First-principles data

zinc-blende ZnSe in F-43m, -1% biaxial strain in the (110) plane / PET-MAD-S 1.6 (machine-learned potential) / E_strain: 1.733 meV atom⁻¹ / direction-averaged in-plane stress σ_ip (positive for tension): -1.225 GPa
Al4In3P7 in R3m, #160, +3.6% uniaxial strain along [1-100] / PET-OMAD-S (machine-learned potential) / E_strain: 8.847 meV atom⁻¹ / uniaxial stress σ (positive in tension): 3.524 GPa
LiNbO2 in P63/mmc, -3% uniaxial strain along [11-20] / MS0 / E_strain: 12.21 meV atom⁻¹ / uniaxial stress σ (positive in tension): -13.46 GPa
cubic cadmium telluride, +1.6% uniaxial strain along [110] / bond-order (force field) / E_strain: 1.163 meV atom⁻¹ / uniaxial stress σ (positive in tension): 0.682 GPa